Calculated properties

compound & space group & system & functional & remark & result \\
\hline
Pt2Ni3CuAl6 & Cm & Au substituting for Pt (next to 8 Al, 1 Cu, 4 Ni and 1 Pt), 1 in 6 & HSE06 & - & density of electronic states g(E) within roughly 0.4 eV on either side of the Fermi level 0.208 states/eV per atom \\
hexagonal TiPdGe (titanium palladium germanide) & P-62m & - & MS2 & doubtful: the average over energy may be far from the value at the Fermi level itself, and can even change the other way & density of electronic states g(E) within roughly 0.4 eV on either side of the Fermi level 0.595 states/eV per atom \\
Zr2NiSi3 & Fmmm & Ti substituting for Zr (next to 2 Ni and 10 Si), 1 in 8 & r²SCAN & - & density of electronic states g(E) within roughly 0.4 eV on either side of the Fermi level 0.285 states/eV per atom \\
rock-salt indium phosphide & Fm-3m & - & LDA & - & density of electronic states g(E) within roughly 0.4 eV on either side of the Fermi level 0.532 states/eV per atom \\
W2C & P-31m & - & N12 & - & density of electronic states g(E) within roughly 0.4 eV on either side of the Fermi level 0.553 states/eV per atom \\
MnCu2Ni & P4/mmm & - & PBEsol & - & density of electronic states g(E) within roughly 0.4 eV on either side of the Fermi level 0.530 states/eV per atom; spin polarization P close to the Fermi level -46.09 %; maximum site-projected spin moment 3.570 μ_B \\
Ti2Ir9Ni & P4/mmm & neutral Ni vacancy, 48-atom cell & HSE06 & - & density of electronic states g(E) within roughly 0.4 eV on either side of the Fermi level 0.641 states/eV per atom \\
rhombohedral SrVO$_3$ (strontium vanadium oxide) & R-3m & - & HSE06 & - & density of electronic states g(E) within roughly 0.4 eV on either side of the Fermi level 0.272 states/eV per atom \\
hexagonal YbCuSb (ytterbium copper antimonide) & P6$_3$/mmc & neutral $\mathrm{V_{Yb}}$ center, 24 atoms per supercell & HSE12s & doubtful & density of electronic states g(E) within roughly 0.4 eV on either side of the Fermi level 0.293 states/eV per atom \\
monoclinic Pd-Ni-Ag-Sn compound Pd$_6$Ni$_2$AgSn$_3$ & C2/m & - & PBEsol & doubtful: the average over energy may be far from the value at the Fermi level itself, and can even change the other way & density of electronic states g(E) within roughly 0.4 eV on either side of the Fermi level 0.357 states/eV per atom \\
Al2PAs & R-3m & neutral As vacancy, 32-atom cell & PBEsol & - & density of electronic states g(E) within roughly 0.4 eV on either side of the Fermi level 0.244 states/eV per atom \\
Ta$_2$GaC MAX phase & P6$_3$/mmc & - & HSE06 & - & density of electronic states g(E) within roughly 0.4 eV on either side of the Fermi level 0.286 states/eV per atom \\
hexagonal CaLa$_3$Te$_4$ (calcium lanthanum telluride) & P6$_3$/mmc & $\mathrm{Se_{Te}}$ center (next to 3 Ca and 3 La), with 3.12% selenium & SOGGA & - & density of electronic states g(E) within roughly 0.4 eV on either side of the Fermi level 0.604 states/eV per atom \\
NpOSe & P4/nmm & Sb substituting for Se, 1 in 8 & r²SCAN & doubtful & density of electronic states g(E) within roughly 0.4 eV on either side of the Fermi level 0.528 states/eV per atom; spin polarization P close to the Fermi level 69.98 % \\
orthorhombic In-Sn compound In$_7$Sn$_5$ & Pmm2 & - & LDA & - & density of electronic states g(E) within roughly 0.4 eV on either side of the Fermi level 0.462 states/eV per atom \\
orthorhombic Hf$_2$TaGe$_6$ (hafnium tantalum germanide) & C222 & neutral $\mathrm{V_{Ge}}$ center (next to 5 Ge, 4 Hf and 1 Ta), 36 atoms per supercell & HISS & - & density of electronic states g(E) within roughly 0.4 eV on either side of the Fermi level 0.292 states/eV per atom \\
trigonal ordered Ga$_{2.5}$Al$_{1.5}$N$_3$As & P3m1 & - & PBEsol & - & density of electronic states g(E) within roughly 0.4 eV on either side of the Fermi level 0.158 states/eV per atom \\
trigonal Hf-Cu-Zn compound HfCuZn & P31m & - & LDA & - & density of electronic states g(E) within roughly 0.4 eV on either side of the Fermi level 0.652 states/eV per atom \\
tetragonal AgCuZnGeTe$_4$ & I-4 & $\mathrm{Cd_{Zn}}$ center, 1 of 5 replaced & HSE06 & - & density of electronic states g(E) within roughly 0.4 eV on either side of the Fermi level 0.037 states/eV per atom \\
cubic Ru-Fe-Co-Ga compound RuFeCoGa & F-43m & - & WC & - & density of electronic states g(E) within roughly 0.4 eV on either side of the Fermi level 0.806 states/eV per atom; spin polarization P close to the Fermi level 23.92 %; maximum site-projected spin moment 2.789 μ_B \\
Nb$_4$AlC$_3$ MAX phase & - & $\mathrm{P_{C}}$ center (site 1 of 2), with 16.7% phosphorus & optB88-vdW & - & density of electronic states g(E) within roughly 0.4 eV on either side of the Fermi level 0.423 states/eV per atom \\
tetragonal ordered SrMg$_2$In$_{0.5}$Ga$_{1.5}$ & P-4m2 & - & r²SCAN-L & - & density of electronic states g(E) within roughly 0.4 eV on either side of the Fermi level 0.527 states/eV per atom \\
cubic Mg-Ag-Sn compound MgAgSn & F-43m & - & LDA & - & density of electronic states g(E) within roughly 0.4 eV on either side of the Fermi level 0.342 states/eV per atom \\
orthorhombic V-Cu-Al compound VCu$_5$Al$_2$ & Pmmm & neutral $\mathrm{Cu_{V}}$ center, 32 atoms per supercell & HSE06 & - & density of electronic states g(E) within roughly 0.4 eV on either side of the Fermi level 0.215 states/eV per atom; spin polarization P close to the Fermi level -5.58 %; maximum site-projected spin moment 2.438 μ_B \\